{"formula": "La2GaSi2", "sg": "Immm, #71", "xc": "DFT (r2SCAN)", "heat of formation [eV atom⁻¹]": -0.68}
{"formula": "Sr3Hf2ZrAs6", "sg": "C2/m, #12", "xc": "DFT (r2SCAN)", "heat of formation [eV atom⁻¹]": -1.34}